Calculated properties

gas-phase reaction Sc(OSiMe3)3 → Sc(OSiMe3)2 + OSiMe3 | a collision-limit estimate on PBE0-D3(BJ) (remark: not checked against measurements) | common logarithm of an upper bound on the high-pressure-limit rate constant in s⁻¹ at 200 °C -40.5 | common logarithm of an upper bound on the high-pressure-limit rate constant in s⁻¹ at 300 °C -30.2 | common logarithm of an upper bound on the high-pressure-limit rate constant in s⁻¹ at 400 °C -23.0
gas-phase reaction ZrEt(NMe2)3 → ZrEt(NMe2)2 + NMe2 | a collision-limit estimate on ωB97M-V//PBE0-D3(BJ) (remark: not checked against measurements) | common logarithm of an upper bound on the high-pressure-limit rate constant in s⁻¹ at 200 °C -22.1 | common logarithm of an upper bound on the high-pressure-limit rate constant in s⁻¹ at 300 °C -14.8 | common logarithm of an upper bound on the high-pressure-limit rate constant in s⁻¹ at 400 °C -9.7
the gas-phase reaction Zr(SiH3)(NMe2)3 → Zr(SiH3)(NMe2)2 + NMe2 | a collision-limit estimate on PBE0-D3(BJ) (remark: not checked against measurements) | common logarithm of an upper bound on the high-pressure-limit rate constant in s⁻¹ at 200 °C -20.8 | common logarithm of an upper bound on the high-pressure-limit rate constant in s⁻¹ at 300 °C -13.5 | common logarithm of an upper bound on the high-pressure-limit rate constant in s⁻¹ at 400 °C -8.5
gas-phase reaction [Y(NCO)3]2 → 2 Y(NCO)3 | a collision-limit estimate on ωB97M-V//PBE0-D3(BJ) (remark: not checked against measurements; the dimer is a loose pair) | common logarithm of an upper bound on the high-pressure-limit rate constant in s⁻¹ at 200 °C -7.1 | common logarithm of an upper bound on the high-pressure-limit rate constant in s⁻¹ at 300 °C -2.5 | common logarithm of an upper bound on the high-pressure-limit rate constant in s⁻¹ at 400 °C 0.6
the gas-phase reaction SH → S + H | a collision-limit estimate on ωB97M-V//PBE0-D3(BJ) (remark: not checked against measurements) | common logarithm of an upper bound on the high-pressure-limit rate constant in s⁻¹ at 200 °C -24.5 | common logarithm of an upper bound on the high-pressure-limit rate constant in s⁻¹ at 300 °C -17.5 | common logarithm of an upper bound on the high-pressure-limit rate constant in s⁻¹ at 400 °C -12.6
the gas-phase reaction ZrF(OH)3 → ZrF(OH)2 + OH | a collision-limit estimate on ωB97M-V//PBE0-D3(BJ) (remark: not checked against measurements) | common logarithm of an upper bound on the high-pressure-limit rate constant in s⁻¹ at 200 °C -40.7 | common logarithm of an upper bound on the high-pressure-limit rate constant in s⁻¹ at 300 °C -30.6 | common logarithm of an upper bound on the high-pressure-limit rate constant in s⁻¹ at 400 °C -23.6
gas-phase reaction LuH3 → LuH2 + H | a collision-limit estimate on ωB97M-V//PBE0-D3(BJ) (remark: not checked against measurements) | common logarithm of an upper bound on the high-pressure-limit rate constant in s⁻¹ at 200 °C -17.7 | common logarithm of an upper bound on the high-pressure-limit rate constant in s⁻¹ at 300 °C -11.8 | common logarithm of an upper bound on the high-pressure-limit rate constant in s⁻¹ at 400 °C -7.7
gas-phase reaction AlF3(NMe3) → AlF3 + NMe3 | a collision-limit estimate on CCSD(T)//PBE0-D3(BJ) (remark: not checked against measurements) | common logarithm of an upper bound on the high-pressure-limit rate constant in s⁻¹ at 200 °C -2.6 | common logarithm of an upper bound on the high-pressure-limit rate constant in s⁻¹ at 300 °C 1.0 | common logarithm of an upper bound on the high-pressure-limit rate constant in s⁻¹ at 400 °C 3.6
the gas-phase reaction BiMe2F → BiMe2 + F | a collision-limit estimate on ωB97M(2)//PBE0-D3(BJ) (remark: not checked against measurements) | common logarithm of an upper bound on the high-pressure-limit rate constant in s⁻¹ at 200 °C -29.7 | common logarithm of an upper bound on the high-pressure-limit rate constant in s⁻¹ at 300 °C -21.6 | common logarithm of an upper bound on the high-pressure-limit rate constant in s⁻¹ at 400 °C -15.9
gas-phase reaction AlH(NMe2)2 → Al(NMe2)2 + H | a collision-limit estimate on PBE0-D3(BJ) (remark: not checked against measurements) | common logarithm of an upper bound on the high-pressure-limit rate constant in s⁻¹ at 200 °C -21.3 | common logarithm of an upper bound on the high-pressure-limit rate constant in s⁻¹ at 300 °C -14.7 | common logarithm of an upper bound on the high-pressure-limit rate constant in s⁻¹ at 400 °C -10.0
gas-phase reaction [MoH5]2 → 2 MoH5 | a collision-limit estimate on CCSD(T)//PBE0-D3(BJ) (remark: not checked against measurements) | common logarithm of an upper bound on the high-pressure-limit rate constant in s⁻¹ at 200 °C -19.2 | common logarithm of an upper bound on the high-pressure-limit rate constant in s⁻¹ at 300 °C -12.5 | common logarithm of an upper bound on the high-pressure-limit rate constant in s⁻¹ at 400 °C -7.8
gas-phase reaction InCl2(OH) → InCl2 + OH | a collision-limit estimate on PBE0-D3(BJ) (remark: not checked against measurements) | common logarithm of an upper bound on the high-pressure-limit rate constant in s⁻¹ at 200 °C -18.3 | common logarithm of an upper bound on the high-pressure-limit rate constant in s⁻¹ at 300 °C -12.1 | common logarithm of an upper bound on the high-pressure-limit rate constant in s⁻¹ at 400 °C -7.7
gas-phase reaction Si(SiH3)Cl3 → Si(SiH3)Cl2 + Cl | a collision-limit estimate on ωB97M-V//PBE0-D3(BJ) (remark: not checked against measurements) | common logarithm of an upper bound on the high-pressure-limit rate constant in s⁻¹ at 200 °C -32.3 | common logarithm of an upper bound on the high-pressure-limit rate constant in s⁻¹ at 300 °C -23.6 | common logarithm of an upper bound on the high-pressure-limit rate constant in s⁻¹ at 400 °C -17.5
gas-phase reaction SbI2 → SbI + I | a collision-limit estimate on CCSD(T)//PBE0-D3(BJ) (remark: not checked against measurements) | common logarithm of an upper bound on the high-pressure-limit rate constant in s⁻¹ at 200 °C -6.0 | common logarithm of an upper bound on the high-pressure-limit rate constant in s⁻¹ at 300 °C -2.3 | common logarithm of an upper bound on the high-pressure-limit rate constant in s⁻¹ at 400 °C 0.3
gas-phase reaction MoCl5(thf) → MoCl5 + THF, thf: tetrahydrofuran | a collision-limit estimate on ωB97M-V//PBE0-D3(BJ) (remark: not checked against measurements) | common logarithm of an upper bound on the high-pressure-limit rate constant in s⁻¹ at 200 °C 9.7 | common logarithm of an upper bound on the high-pressure-limit rate constant in s⁻¹ at 300 °C 11.2 | common logarithm of an upper bound on the high-pressure-limit rate constant in s⁻¹ at 400 °C 12.3
gas-phase reaction [Bi(OMe)3]2 → 2 Bi(OMe)3 | a collision-limit estimate on ωB97M(2)//PBE0-D3(BJ) (remark: not checked against measurements) | common logarithm of an upper bound on the high-pressure-limit rate constant in s⁻¹ at 200 °C 10.0 | common logarithm of an upper bound on the high-pressure-limit rate constant in s⁻¹ at 300 °C 11.7 | common logarithm of an upper bound on the high-pressure-limit rate constant in s⁻¹ at 400 °C 12.9
the gas-phase reaction SbH3 → SbH2 + H | a collision-limit estimate on r2SCAN-D4//PBE0-D3(BJ) (remark: not checked against measurements) | common logarithm of an upper bound on the high-pressure-limit rate constant in s⁻¹ at 200 °C -13.1 | common logarithm of an upper bound on the high-pressure-limit rate constant in s⁻¹ at 300 °C -7.9 | common logarithm of an upper bound on the high-pressure-limit rate constant in s⁻¹ at 400 °C -4.2
gas-phase reaction BMe → B + Me | a collision-limit estimate on ωB97M(2)//PBE0-D3(BJ) (remark: not checked against measurements) | common logarithm of an upper bound on the high-pressure-limit rate constant in s⁻¹ at 200 °C -26.5 | common logarithm of an upper bound on the high-pressure-limit rate constant in s⁻¹ at 300 °C -19.0 | common logarithm of an upper bound on the high-pressure-limit rate constant in s⁻¹ at 400 °C -13.7
gas-phase reaction ZnCl(OAc) → ZnCl + OAc | a collision-limit estimate on r2SCAN-D4//PBE0-D3(BJ) (remark: not checked against measurements) | common logarithm of an upper bound on the high-pressure-limit rate constant in s⁻¹ at 200 °C -24.5 | common logarithm of an upper bound on the high-pressure-limit rate constant in s⁻¹ at 300 °C -17.0 | common logarithm of an upper bound on the high-pressure-limit rate constant in s⁻¹ at 400 °C -11.7
gas-phase reaction [AlFCl2]2 → 2 AlFCl2 | a collision-limit estimate on r2SCAN-D4//PBE0-D3(BJ) (remark: not checked against measurements) | common logarithm of an upper bound on the high-pressure-limit rate constant in s⁻¹ at 200 °C -1.7 | common logarithm of an upper bound on the high-pressure-limit rate constant in s⁻¹ at 300 °C 2.1 | common logarithm of an upper bound on the high-pressure-limit rate constant in s⁻¹ at 400 °C 4.7
gas-phase reaction Sc(Me-amd)3 → Sc(Me-amd)2 + Me-amd, Me-amd: N,N'-dimethylacetamidinato | a collision-limit estimate on PBE0-D3(BJ) (remark: not checked against measurements) | common logarithm of an upper bound on the high-pressure-limit rate constant in s⁻¹ at 200 °C -27.7 | common logarithm of an upper bound on the high-pressure-limit rate constant in s⁻¹ at 300 °C -19.2 | common logarithm of an upper bound on the high-pressure-limit rate constant in s⁻¹ at 400 °C -13.3
gas-phase reaction Hf(MeCp)(OH)3 → Hf(MeCp)(OH)2 + OH | a collision-limit estimate on ωB97M(2)//PBE0-D3(BJ) (remark: not checked against measurements) | common logarithm of an upper bound on the high-pressure-limit rate constant in s⁻¹ at 200 °C -39.1 | common logarithm of an upper bound on the high-pressure-limit rate constant in s⁻¹ at 300 °C -29.2 | common logarithm of an upper bound on the high-pressure-limit rate constant in s⁻¹ at 400 °C -22.3
gas-phase reaction BMe2(hfac) → BMe2 + hfac, hfac: hexafluoroacetylacetonato | a collision-limit estimate on CCSD(T)//PBE0-D3(BJ) (remark: not checked against measurements) | common logarithm of an upper bound on the high-pressure-limit rate constant in s⁻¹ at 200 °C -38.9 | common logarithm of an upper bound on the high-pressure-limit rate constant in s⁻¹ at 300 °C -28.3 | common logarithm of an upper bound on the high-pressure-limit rate constant in s⁻¹ at 400 °C -20.9
gas-phase reaction Cr(thd)3 → Cr(thd)2 + thd, thd: 2,2,6,6-tetramethyl-3,5-heptanedionato | a collision-limit estimate on ωB97M-V//PBE0-D3(BJ) (remark: not checked against measurements) | common logarithm of an upper bound on the high-pressure-limit rate constant in s⁻¹ at 200 °C -16.2 | common logarithm of an upper bound on the high-pressure-limit rate constant in s⁻¹ at 300 °C -9.4 | common logarithm of an upper bound on the high-pressure-limit rate constant in s⁻¹ at 400 °C -4.7